Calculated properties

[HSEsol] Rh₆NiPt [Cmmm, No. 65] (remark: doubtful: a missing or small moment may come from starting with too little spin, or none): mixing energy relative to Rh₃Ni and Rh₃Pt in the I4/mmm structure = -12.79 meV/atom